r2SCAN gives Y5Fe [C2/m] a Fe-site V$_{zz}$ of -3.42 ×10²¹ V/m² and an iron electric field gradient (EFG) asymmetry parameter of 0.96.
r2SCAN predicts that the 197Au Mössbauer spectrum of Mg$_3$AuGa [C2/m] has a gold quadrupole splitting Δ of 1.10 mm/s, an Au-site V$_{zz}$ of 9.14 ×10²¹ V/m² and a gold electric field gradient (EFG) asymmetry parameter of 0.92.
r2SCAN+U shifted to the HSE06 gap gives Ti$_2$TaO$_6$ [P4$_2$nm] an ordinary refractive index at 589 nm of 2.72 and a refractive index n$_c$ at 589 nm of 2.68.
r2SCAN gives Th$_2$Au [I4/mcm] an Au-site V$_{zz}$ of 6.17 ×10²¹ V/m² and a gold electric field gradient (EFG) asymmetry parameter of 0.00.
r2SCAN predicts that the 193Ir Mössbauer spectrum of Ba2IrAuGe [P4/nmm] has an iridium quadrupole splitting Δ of -0.05 mm/s, an Ir-site V$_{zz}$ of -0.32 ×10²¹ V/m² and an iridium electric field gradient (EFG) asymmetry parameter of 0.00.
r2SCAN gives ScCoIr$_2$B [P4/mmm] an Ir-site V$_{zz}$ of -19.1 ×10²¹ V/m², an iridium electric field gradient (EFG) asymmetry parameter of 0.30, an unsigned quadrupole coupling constant (QCC) of Ir of 377 MHz and a maximum iridium nuclear quadrupole resonance (NQR) frequency of 191 MHz.
r2SCAN gives NbPtAu [Cmcm] a Nb-site V$_{zz}$ of 1.10 ×10²¹ V/m², an unsigned quadrupole coupling constant (QCC) of Nb of 8.53 MHz, a maximum niobium nuclear quadrupole resonance (NQR) frequency of 1.34 MHz, a Pt-site V$_{zz}$ of 7.44 ×10²¹ V/m² and a platinum electric field gradient (EFG) asymmetry parameter of 0.10.
r2SCAN gives the 197Au Mössbauer spectrum of IrAuZn$_2$ [P4/mmm] a gold quadrupole splitting Δ of 3.29 mm/s, an Au-site V$_{zz}$ of 31.0 ×10²¹ V/m² and a gold electric field gradient (EFG) asymmetry parameter of 0.00.
r2SCAN predicts that SrAl$_2$Sb$_2$O$_7$ [R32] has a hole polaron effective mass of 7.9 m_0.
HSE06 + spin-orbit coupling gives Ba$_3$BiN [P6$_3$/mmc] a ratio of electrical conductivity to relaxation time at 600 K without doping of 0.00026 ×10¹⁸ per Ω m s and a ratio of electrical conductivity to relaxation time at 900 K without doping of 0.013 ×10¹⁸ per Ω m s.
HSE06 + spin-orbit coupling predicts that electrons in LiYSiO4 [P21/c] has a S (600 K, doping 1e+21 cm⁻³) of -28 μV/K.
r2SCAN predicts that Sc4CoAu [C2/c] has an Au-site V$_{zz}$ of -20.4 ×10²¹ V/m² and a gold electric field gradient (EFG) asymmetry parameter of 0.30.
r2SCAN with hybrid band edges predicts that the MoS$_2$ monolayer–Si$_{0.8}$Al$_{0.2}$O$_{1.38}$N$_{0.35}$ interface (remark: a learned potential made the glass; this method failed its lab check) has a conduction band offset (Si$_{0.8}$Al$_{0.2}$O$_{1.38}$N$_{0.35}$ relative to MoS$_2$) of 2.221 eV.
r2SCAN gives BaY$_2$AgAu$_2$In$_3$ [Amm2] an Au-site V$_{zz}$ of 24.3 ×10²¹ V/m², a gold electric field gradient (EFG) asymmetry parameter of 0.28, an unsigned quadrupole coupling constant (QCC) of Au of 322 MHz and a maximum gold nuclear quadrupole resonance (NQR) frequency of 163 MHz.
r2SCAN predicts that HfMnPt$_2$ [P4/mmm] has a Hf-site V$_{zz}$ of 5.76 ×10²¹ V/m², an unsigned quadrupole coupling constant (QCC) of Hf of 470 MHz and a maximum hafnium nuclear quadrupole resonance (NQR) frequency of 101 MHz.
r2SCAN with HSE06 band edges gives antisite Ta on the Al sublattice in AlTaO$_4$ [I4$_1$md] (under the most favorable growth conditions for the defect) a defect formation energy at mid-gap of -2.33 eV.
HSE06 gives RbBaFeH$_6$ [F$\bar{4}$3m] a calculated smallest direct band-gap energy E$_g$,dir of 3.71 eV.
r2SCAN+rVV10 with HSE06 band edges gives a W-for-Bi substitution in BiF$_5$ [I4/m] (in equilibrium with the competing phases the host would decompose into) (remark: further charges may be stable) a defect formation energy at mid-gap of 0.67 eV.
r2SCAN + spin-orbit coupling gives electrons in β-Sn2P2O7 [P-1] a S (600 K, doping 1e+21 cm⁻³) of -25 μV/K.
HSE06 + spin-orbit coupling gives electrons in the conduction band of Y$_2$O$_2$(O$_2$) [C2/m] a largest ratio of power factor to scattering time at 300 K of 19 ×10¹⁰ W/(m K² s), a largest ratio of power factor to scattering time at 600 K of 46 ×10¹⁰ W/(m K² s) and a largest ratio of power factor to scattering time at 900 K of 63 ×10¹⁰ W/(m K² s).
r2SCAN gives AuPuF$_6$ [P$\bar{1}$] a hole effective mass at 29° from [101] of 6.5 m_0, a hole effective mass at 14° from [10$\bar{1}$] of 8.8 m_0 and a hole effective mass at 6° from the b axis of 19 m_0.
r2SCAN with HSE06 band edges gives a Li-for-Mg substitution in Bi$_2$MgO$_4$ [C2/m] (under the most favorable growth conditions for the defect) a defect formation energy at mid-gap of 0.00 eV.
r2SCAN+rVV10 gives BiSnBS$_4$ [P2$_1$] a √⟨u²⟩ per Cartesian component for Bi at 298 K of 0.125 Å, a √⟨u²⟩ per Cartesian component for Sn at 298 K of 0.140 Å, a √⟨u²⟩ per Cartesian component for B at 298 K of 0.117 Å and a √⟨u²⟩ per Cartesian component for S at 298 K of 0.131 Å.
r2SCAN predicts that FeNiRh$_4$In$_2$ [P4/mmm] has an E$_F$-referenced center of mass of the occupied In 5s partial DOS of -6.72 eV and an E$_F$-referenced center of mass of the occupied In 5p partial DOS of -3.87 eV.